Within HSE, neutral antisite Te on the Zn sublattice (site 2 of 3) in tetragonal Zn₅Hg₂Te₇ (I-4m2) (28-atom cell, from the pure elements) (remark: doubtful: it includes the strain energy of another functional's geometry) is found to have a defect formation energy of 2.9 eV.
Within r2SCAN+rVV10, hexagonal Ni₂Si (dinickel silicide) (P-62m) is found to have a density of states N(E) averaged over approximately EF ± 0.4 eV of 0.418 states/eV per atom.
Within GGA-PBEsol, the (110) surface plane of orthorhombic Ni₇Pt₃ (Pmm2) (8.4 Å film) is found to have a work function of 5.4 eV.
Within HSE12, Zr on the vanadium site in tetragonal Ni₉VSc₂ (P4/mmm) (1 in 4) is found to have a density of states N(E) averaged over approximately EF ± 0.4 eV of 0.261 states/eV per atom.
Rh on the Cu site in chalcopyrite copper gallium disulfide (1 in 8) was studied in revPBE0, where its total magnetization of the cell equals 2 μB and its largest single-site spin moment (m_max) equals 1.259 μB.
The (11-20) surface plane of rosiaite-type manganese(II) antimonate (7.8 Å film) was studied in HSE, where its valence band maximum below the vacuum level equals 7.2 eV.
Within HSE03, triclinic Mo₃TaSe₄Te₄ (P1) is found to have a density of states N(E) averaged over approximately EF ± 0.4 eV of 0.288 states/eV per atom.
Within GGA-PBEsol, Pb on the Al site in tetragonal Al₂Ir₃Mn (P4/mmm) (1 in 8) (remark: doubtful) is found to have a ΔE_sub of 4.5 eV.
Within HSE12, the (001) surface plane of tetragonal NbScGe (I4/mmm) (7.4 Å film) is found to have a work function of 2.8 eV.
The (110) surface plane of monoclinic AgPd₄O₈ (C2/m) (5.2 Å film) was studied in AM05, where its density of states N(E) averaged over approximately EF ± 0.2 eV equals 0.579 states/eV per atom.
Ge5Sb3 (Pm-3m) was studied in r²SCAN, where its bulk modulus B equals 69 GPa.
Within GGA-PBEsol, trigonal Ca₂RaAs₂ (P-3m1) is found to have an elastic stiffness constant C33 of 53.95 GPa, an elastic stiffness constant C44 of 29.07 GPa, a ν (Hill average) of 0.265, a speed of sound (longitudinal, polycrystalline) of 3.805 km s⁻¹, a polycrystalline shear wave velocity of 2.153 km s⁻¹ and a Debye temperature ΘD from the average sound velocity of 221.9 K.
Within r2SCAN+SOC, monoclinic CsC₂N₅ (C2/c) (remark: doubtful: it includes the strain energy of another functional's geometry) is found to have a heat of formation of 0.0 eV/atom.
monoclinic Sr₆SeTe₅ (C2/m) was studied in GGA-PBEsol, where its heat of formation equals -1.8 eV/atom.
monoclinic Co₃PdSiGe₃ (Cm) was studied in r²SCAN, where its density of states N(E) averaged over approximately EF ± 0.2 eV equals 0.531 states/eV per atom.
Within HSE, the (10-10) surface of KRhTe2 (P-3m1) (17.7 Å film) is found to have a CBM depth below vacuum of 3.5 eV.
Within CHGNet 0.3.0 (machine-learned potential), Zr7TaAu2C4As2 (Cm) (far pair) (remark: doubtful: the cell, or its vacuum, may be too small for this result) is found to have a pair interaction energy (negative = attractive) of 0.035 eV.
Within HSE, cubic NiV₃ (Pm-3n) is found to have a density of states N(E) averaged over approximately EF ± 0.4 eV of 0.825 states/eV per atom.
Within GGA-PBEsol, monoclinic Fe₅O₈ (C2/m) is found to have a bulk modulus B of 196 GPa.
Within r²SCAN, P on the C site in orthorhombic SnSi₃CGe₃ (Pmm2) (1 in 4) is found to have a ΔE_sub of -1.9 eV.
Within LDA, Te on the I site in a sheet of PtLaI (1 in 8) (remark: doubtful: the moment doesn't fit the electron count, so bands are partly filled on this k-mesh) is found to have a total magnetization of the cell of 0.696 μB and a largest single-site spin moment (m_max) of 0.032 μB.
Within GGA-PBEsol, a neutral Pd vacancy (site 3 of 3) in Pd5Au2Ag (Pbam) (32-atom cell) is found to have a density of states N(E) averaged over approximately EF ± 0.4 eV of 1.135 states/eV per atom.
The (010) surface plane of monoclinic CoBa₂N₂ (C2/m) (8.4 Å film) was studied in GGA-PBEsol, where its work function equals 2.6 eV.
Within HSE, a neutral vacant Tl site (9-fold site) in orthorhombic FeTl₃Cl₅ (Fmmm) (36-atom cell) is found to have a calculated E_LUMO − E_HOMO of 0.000 eV and a total magnetization of the cell of 17 μB.
Zn on the In site in trigonal CrInBaF₆ (P3m1) (1 in 6) was studied in r²SCAN (remark: doubtful: the result may have an error that comes from the set-up or the analysis), where its average of the 12 shortest interatomic distances from the doping site equals 2.839 Å.
monoclinic ZnMgGeSi₂O₈ (Cm) was studied in r2SCAN+D3(BJ) (remark: doubtful: it includes the strain energy of another functional's geometry), where its heat of formation equals -2.4 eV/atom.
Within GGA-PBEsol, the (101) surface plane of tetragonal Al₅Co₄V (P4/mmm) (5.5 Å film) is found to have a surface energy of 2.8 J m⁻².
Within HSE, the (0001) surface plane of rhombohedral Au₃Pd₃Sc (R-3) (9.3 Å film) is found to have a density of states N(E) averaged over approximately EF ± 0.2 eV of 0.307 states/eV per atom.
A neutral vacant Si site in orthorhombic Co₂PuSi₂ (Fmmm) (30-atom cell, from the pure elements) was studied in rVV10 (remark: doubtful: it includes the strain energy of another functional's geometry), where its defect formation energy equals 3.4 eV.
Within SevenNet-l3i5 (machine-learned potential), Co on the Ru site (site 2 of 2) in tetragonal Ru₃Nb (I4/mmm) (1 in 24) is found to have a ΔE_sub of -0.3 eV.
Within mBEEF, tetragonal Ag₄AuBa₅ (P4/mmm) is found to have a density of states N(E) averaged over approximately EF ± 0.2 eV of 0.863 states/eV per atom.
Within LDA, a neutral vacant Be site (site 2 of 2) in hexagonal RuBe₂ (P6₃/mmc) (36-atom cell, Be-rich) (remark: doubtful: it includes the strain energy of another functional's geometry) is found to have a defect formation energy of 2.0 eV.